Mo2SSeTe2 [R3m], (0001) in-plane biaxial strain of -1.2%; rVV10; calculated smallest valence-to-conduction band gap at the same k-point 0.955 eV
Ta2Ti3Mn [R-3m]; AM05 (remark: doubtful: it includes the strain energy of another functional's geometry); E_form -0.07 eV per atom
Sc4GaPS2 [P2/m]; HISS+SOC; average volume per atom 18.8 Å³ per atom
ScRh2NiB [P4/mmm], (110) in-plane biaxial strain of -1.5%; MACE-MPA-0 (machine-learned potential) (remark: without LO-TO splitting); top zone-centre optical mode 584 1/cm
TiPtAl5 [P4/mmm]; SevenNet-0 (machine-learned potential); softest optical mode frequency at q = 0 (negative if unstable) 62.55 1/cm
MgBeGeSiAs4 [I-4]; HSE03; calculated smallest valence-to-conduction band gap at the same k-point 1.683 eV
Zr2TaNbO8F2 [P2], (001) in-plane biaxial strain of +1.5%; PET-OMAD-S (machine-learned potential); energy relative to the unstrained structure 5.517 meV atom⁻¹; average in-plane stress (tensile positive) 4.335 GPa
K5AuI3Br [Cm]; HSE06 hybrid DFT; calculated energy gap 3.96 eV
Al2BP3 [P3m1]; r2SCAN meta-GGA; average volume per atom 17.6 Å³ per atom
SnZn3Se4 [R3m]; CAM-B3LYP (remark: without LO-TO splitting); top zone-centre optical mode 224 1/cm
ZnGa2STe3 [P1]; r2SCAN meta-GGA; electron effective mass 0.22 m₀
Sc2GaN3 [I4/mmm], (001) in-plane biaxial strain of +1%; HLE16; calculated smallest valence-to-conduction band gap at the same k-point 0.875 eV
VWSi2C4 [P3m1]; DFT (PBEsol); average DOS within approximately ±0.2 eV of the Fermi level 0.330 states/eV per atom; polycrystalline shear modulus in the Voigt-Reuss-Hill approximation 98.01 GPa; aggregate Young's modulus Y (VRH) 257.5 GPa; C11 390.1 GPa; C12 137.5 GPa; C13 145.3 GPa
Li2CdSiSe2Te2 [Fmm2]; DFT-LDA; E_form -0.63 eV per atom
SrNb2Pt2 [I4/mmm]; HSE06 hybrid DFT; average DOS within approximately ±0.2 eV of the Fermi level 0.770 states/eV per atom
CuCdGaS3 [Cm]; DFT-LDA; average volume per atom 19.8 Å³ per atom